| Compound | System | Method | Remark | Quadrupole coupling C_Q of ¹⁷O [MHz] | Field-gradient asymmetry η |
|---|---|---|---|---|---|
| a-InGaZnO4 (cooling rate 270 K/ps) | O atom (bonded to 2 In, 1 Ga and 1 Zn at 1.89 to 2.28 Å), quenched sample no. 5, free of defects | r2SCAN | such values missed their lab check; a learned potential made the glass | -1.46 | 0.45 |